Computed values

compound	space group	case	functional	remark	electron affinity [eV]
copper germanium selenide (Cu<sub>2</sub>GeSe<sub>3</sub>)	Cmc2<sub>1</sub>	(110) facet, 11.7 Å thick film	r2SCAN	-	4.39
Bi<sub>3</sub>O<sub>6</sub>Sc	P2<sub>1</sub>/c	(010) facet, 9.2 Å thick film	HSE12s	-	2.81
Cs2TlAs	Amm2	(010) surface, 8.4 Å film	HLE16	-	2.24
MgS<sub>3</sub>Zn<sub>2</sub>	Cmc2<sub>1</sub>	(100) facet, 5.8 Å thick film	HISS	-	2.90
InS<sub>2</sub>Sb<sub>3</sub>Te<sub>4</sub>	P1	atomically thin sheet, 2 ML	r2SCAN+D3(BJ)	doubtful	4.92
H<sub>4</sub>MgSr	Cmc2<sub>1</sub>	(010) facet, 19.9 Å thick film	PBEsol	-	2.27
Cs<sub>2</sub>F<sub>6</sub>RbSc	-	(110)-oriented film, slab thickness of about 13 Å, indexed in the ordered cell, F atoms nearest the surface replaced with H	LDA	-	1.74
tetragonal AgCl<sub>2</sub>Cs	-	(100) facet, 12.4 Å thick film	WC	-	3.08
Cl<sub>6</sub>K<sub>2</sub>Pu	C2/m	(110) facet, 17.6 Å thick film	PBEsol	-	5.50
K4ZnSb2	R-3m	(11-20) surface, 11.9 Å film	r2SCAN	-	2.03
ordered MgSe<sub>0.5</sub>Te<sub>0.5</sub>	I-42d	(110) facet, 17.5 Å thick film	MS-B86bl	-	2.87
Cu<sub>2</sub>O<sub>2</sub>S<sub>2</sub>Sr<sub>2</sub>Zn	I4/mmm	(100) facet, 7.9 Å thick film	LDA	-	3.85
GaAlB2P4	Cm	(010) surface, 3.5 Å film	HSE06	-	3.93
BiK<sub>2</sub>Rb	P-6m2	(11-20) facet, 12.4 Å thick film	WC	-	1.55
CdHgZn3Te5	Cm	(010) surface, 4.4 Å film	PBEsol	-	3.29
Cd<sub>2</sub>SSe<sub>2</sub>Zn	P3m1	(11-20) facet, 8.3 Å thick film	r2SCAN	-	4.04